Calculated properties

surface reaction SiCl₃N(C(CH₃)(NCH₃))(CH₃)(ads) → Me-amd(ads) + SiCl₃(ads) on NiSi(111) (Ni/Si termination), Me-amd: N,N'-dimethylacetamidinate by RPBE//rev-vdW-DF2 (remark: only an estimate, as no saddle converged) => transition-state energy relative to the gas-phase reactant 1.48 eV
Cp-covered Al/Rh-terminated RhAl(110), 1.77 nm² surface supercell by RPBE//rev-vdW-DF2 (remark: not checked against measurements) => average formation energy per adsorbed species at 0.6 per square nanometre, relative to CH₄ and H₂ in the gas phase 6.60 eV, average formation energy per adsorbed species at 1.1 per square nanometre, relative to CH₄ and H₂ in the gas phase 6.62 eV, average formation energy per adsorbed species at 1.7 per square nanometre, relative to CH₄ and H₂ in the gas phase 6.68 eV, average formation energy per adsorbed species at 2.3 per square nanometre, relative to CH₄ and H₂ in the gas phase 6.74 eV, average formation energy per adsorbed species at 2.8 per square nanometre, relative to CH₄ and H₂ in the gas phase 6.96 eV, average formation energy per adsorbed species at 3.4 per square nanometre, relative to CH₄ and H₂ in the gas phase 7.08 eV
adsorbate-free monoclinic WO₃(001) surface, ordered monolayer of the phosphonic acid C11H25O3P (R-PO(OH)2 → RPO3H* + H*, R = undecyl, H* on a surface anion), 1-molecule cell, 1.84 molecules/nm² by r2SCAN+rVV10 on rev-vdW-DF2 geometries (remark: this kind of calculation missed its lab check; such changes were mostly too negative; protons moved, so the layer isn't quite the equation's product) => change in work function after coating, taken as the vacuum-level step with band bending neglected -1.25 eV
amorphous mixed oxide of indium, gallium and zinc in the atomic proportions 3:1:2, O atom (bonded to 3 In and 1 Zn at 2.12 to 2.29 Å), melt-quench model no. 6, without defects by r2SCAN with semicore states (remark: such values missed their lab check; a learned potential made the glass) => ¹⁷O quadrupolar coupling constant C_Q 3.89 MHz
non-crystalline SiO₂ with 4.1 surface OH groups per square nanometer, reaction [C2F3O2]* + Hf(NMe2)4 → NMe2* + [C2F3O2]Hf(NMe2)3 (Hf(NMe2)4 = tetrakis(dimethylamido)hafnium) at a full inhibitor layer of CF3COOH (bound by CF3COOH + OH* → C2O2F3* + H2O; 3.4 per nm²), 1.45 nm² surface unit cell by ωB97M-V//r2SCAN+rVV10 (remark: not checked against measurements; a higher saddle may lie on the way; from a constrained structure, not a true saddle; one patch of a glass that a learned potential made; the slab has a lower form) => ΔETS (vs. separated reactants) -0.78 eV
diamond (carbon), substitutional Se impurity (Se(C)), lowest-energy configuration for each charge state by HSE => hydrostatic strain-induced shift in formation energy for charge state q = +1 at ΔV/V = -1.5%, with EF at the valence band maximum 531 meV, hydrostatic strain-induced shift in formation energy for charge state q = +1 at ΔV/V = +1.5%, with EF at the valence band maximum -518 meV, formation energy shift for q = +1 at EF = EV under -2% in-plane biaxial strain on (001), energetically preferred orientation 1318 meV, formation energy shift for q = +1 at EF = EV under +2% in-plane biaxial strain on (001), energetically preferred orientation -1179 meV, ΔE_form (-1% strain, uniaxial stress ∥ [110], q = +1, EF at VBM, most stable orientation) 294 meV
4H-SiC (space group P6₃mc) in which Te replaces 2.78% of the Si atoms (1.3×10²¹ cm⁻³), neutral dopant in a periodic supercell, quasi-cubic site with 4 C neighbors, undoped r2SCAN lattice parameters, Cs site symmetry, without SOC by LAK on r2SCAN geometries (remark: not checked against measurements; another form is close in energy, and other methods may prefer it; one dopant per cell can't show mixed charge states) => free carriers per dopant in the host bands 0.00
low-density a-InGaZnO₄ (ρ = 5.53 g/cm³), O atom (bonded to 1 In, 1 Ga and 2 Zn; 2.87 Å from the defect) at interstitial H (charge -1; as a hydroxyl; nearest metals Zn at 2.3 Å, Zn at 2.4 Å, Ga at 3.0 Å, In at 3.0 Å and Zn at 3.0 Å) by r²SCAN (remark: such values missed their lab check; a learned potential made the glass; metals trap two of the electrons, and in HSE06 such forms are almost never as stable as charge +1; includes a lasting rearrangement of the glass) => ¹⁷O quadrupolar coupling constant C_Q -1.56 MHz, EFG asymmetry parameter η 0.78
B2 ScAl (Pm-3m), r2SCAN structure by HSE06 + Boltzmann transport with a constant mean free path (remark: the same calculation in r2SCAN missed its lab check) => Hall carrier density at 295 K from the absolute value of the average Hall coefficient 8.02 ×10²² cm⁻³, Hall mobility per nm of mean free path at 295 K 0.398 cm² V⁻¹ s⁻¹
copper (Cu) (Fm3̄m), substitutional Zn (Cu site) at the 1/2⟨110⟩ dislocation of 60° character, b = 1/2⟨110⟩, line direction ⟨110⟩, slip plane (111), defect spacing of 7.6 Å along the line by r2SCAN on PBEsol geometries (remark: this method missed its lab check) => binding energy to the dislocation (positive = attractive) 0.08 eV
CO + H⁻ channel of DEA to gaseous HCO by ωB97M-V//ωB97X-D3(BJ) (remark: not checked against measurements) => thermochemical threshold at 0 K -0.15 eV
gas-phase reaction RhCp(C2Me2)(CO) → RhCp(C2Me2) + CO, C2Me2: 2-butyne by a collision-limit estimate on ωB97M-V//PBE0-D3(BJ) (remark: not checked against measurements) => upper-limit estimate of log10(k∞ / s⁻¹) at T = 200 °C 5.5, upper-limit estimate of log10(k∞ / s⁻¹) at T = 300 °C 7.6, upper-limit estimate of log10(k∞ / s⁻¹) at T = 400 °C 9.1
the aqueous cleavage of the Si-O bond of Si(OH)3-OSiH3 (a cluster model of SiO2) by HF, 2 further explicit waters, etchant at 1 mol/L, associative path by r2SCAN-D4/SMD//B3LYP-D4 (remark: this method missed its lab check) => maximum Gibbs energy rise from the reactants or any minimum to a later transition state at 25 °C 52.0 kJ/mol, log10 k (Eyring, per bond, k in s⁻¹, 25 °C, 1 M etchant) 3.7
AlN(0001) surface with 75% of the surface Al sites terminated by NH₂ and 25% by NH₃, band of the rock of NH2 bonded to Al (the 3rd highest in wavenumber of 3 such; 2 modes per cell), 1.0 nm² supercell by r2SCAN+rVV10 (remark: the slab has an unscreened polarization field) => intensity-weighted band center in the harmonic approximation 719 cm⁻¹
threefold-coordinated Si atom (O_3≡Si•) near the interface of SiO₂ on Si(001) (model 4), depth 3.3 Å from interface 1 into amorphous SiO₂, EF at VBM(Si), relative to gas-phase H₂ molecules by r²SCAN (remark: one site in one model; its depth differs with its charge; not checked against measurements) => formation energy of the defect in charge state +1 relative to the same site passivated by hydrogen 1.44 eV
substrate-free HfO₂ film 8 cation layers thick, cut parallel to the (111) plane of the monoclinic P21/c crystal, adsorbate density 4 H₂O/49 Å² on each face by one-shot HSE06 on r2SCAN+rVV10 orbitals and geometries (remark: not checked against measurements; sensitive to the arrangement of H; the k-mesh can miss a band edge) => ionisation energy (mean of both faces) 7.05 eV, mean of the top- and bottom-surface EAs 1.23 eV, calculated Eg (counting any surface states) 5.82 eV
β-Si3N4 (P63/m), C on N's site, on the N site with 3 Si neighbours at a mean 1.74 Å, net spin 1 μB at charge 0 and 0 μB at charge -1, in a metastable form at charge 0 by r²SCAN (remark: such values missed their lab check) => PL band width W(0 K) for electron capture by the 0 state 0.63 eV
the gas-phase reaction [Y(NHMe)3]2 → 2 Y(NHMe)3 by a collision-limit estimate on PBE0-D3(BJ) (remark: not checked against measurements) => upper-limit estimate of log10(k∞ / s⁻¹) at T = 200 °C -7.9, upper-limit estimate of log10(k∞ / s⁻¹) at T = 300 °C -3.1, upper-limit estimate of log10(k∞ / s⁻¹) at T = 400 °C 0.3
HfO₂-covered GaN(0001), Hf atom (bonded to 7 O at 2.04 to 2.23 Å; 3.4 Å into the amorphous HfO2 from the interface at the N face (000-1) of GaN) in a stack by PBEsol ΔSCF on HSE06 geometries (remark: atoms' shifts narrowly missed their lab check; one small model of the interface; the frozen core made Hf's shifts 21% too large in test molecules) => Hf 4f binding energy shift relative to the average inside the amorphous HfO₂ -0.36 eV, ΔEB(Hf 4f, initial state) relative to the amorphous HfO₂ interior mean -0.38 eV, final-state term of ΔEB(Hf 4f) relative to the mean line inside the a-HfO₂ 0.02 eV
fluorinated monoclinic ZrO2(-111), with 18.0 F per nm², etch step *ZrF5 + HF(g) → *ZrF5-F + H (on 1 O) (HF splitting its H-F bond), 1.33 nm² cell by r2SCAN+rVV10 (remark: not checked against measurements; a surface atom is also pulled from its site; the surface is metastable, as it has a lower form) => ΔE_rxn from isolated reactants to product 0.54 eV
non-crystalline RuO₂ skin on Ru(0001) carrying 3.8 OH groups per nm² (native oxide of ruthenium, modelled), reaction TiCl4 → TiCl3* + Cl*, cell footprint 1.57 nm², gas pressure set to 10 Pa by transition-state theory on r2SCAN+rVV10 (remark: this method missed its lab check on sticking probabilities; a lower path may exist; a structure isn't fully relaxed; its electronic state is in doubt; one patch of a glass that a learned potential made; the product can fall back, so it assumes a further step that takes 1 s; the reference surface relaxed to a lower form) => log10 of the net turnover frequency in s⁻¹ at 150 °C, neglecting competing reactions -8.0, log10 of the net turnover frequency in s⁻¹ at 250 °C, neglecting competing reactions -6.4, log10 of the net turnover frequency in s⁻¹ at 350 °C, neglecting competing reactions -5.3, log10 of the net turnover frequency in s⁻¹ at 450 °C, neglecting competing reactions -4.6
bare Ru(0001), bis(ethylcyclopentadienyl)ruthenium adsorbed on a full inhibitor layer of thiophene (bound by thiophene → C4H4S*; 2.5 per nm²), less one molecule per cell,, 1.57 nm² cell by transition-state theory on optB88-vdW//r2SCAN+rVV10 (remark: not checked against measurements; with estimated vibrations) => Arrhenius activation energy of molecular desorption at 250 °C 1.17 eV, log10[k_des,mol (s⁻¹)] at 150 °C 4.2, log10[k_des,mol (s⁻¹)] at 250 °C 6.9, log10[k_des,mol (s⁻¹)] at 350 °C 8.7
aqueous Si–Si oxidation with HO₂⁻ as the oxidant at the Si(OH)₂-Si edge unit of a Si(100) cluster model (ten-atom Si cage, dangling bonds saturated with hydrogen), extra explicit H2O: 3, etchant: 1 mol/L, reaction type: multistep oxidation by PBE0-D3(BJ)/SMD//B3LYP-D4 (remark: this method missed its lab check; the change with temperature is unreliable) => log10 k (Eyring, per bond, k in s⁻¹, 80 °C, 1 M etchant) 6.6
appearance of I⁺ from gaseous GeI₃ under electron impact (co-products: GeI₂ + 2 e⁻) by r2SCAN-D4//ωB97X-D3(BJ) (remark: not checked against measurements) => thermochemical threshold at 0 K 11.62 eV